Simulation summary

crystal	space group	system	functional	result
monoclinic PtReS₄	P2/m	under 4 GPa pressure	rev-vdW-DF2	longest Re–neighbour distance in the first coordination sphere 2.389 Å; volume change -6.403 %
tetragonal ordered Ba₀.₅Sr₀.₅Bi₃	P4/mmm	-1% uniaxial deformation along [100]	PBEsol	lattice constant c 10.22 Å; crystal density 9.639 g/cc; mean NN distance 3.524 Å; shortest Sr–neighbor distance in the first coordination shell 3.520 Å; longest Sr–neighbour distance in the first coordination sphere 3.551 Å; mean lateral strain ε_lat 0.430 %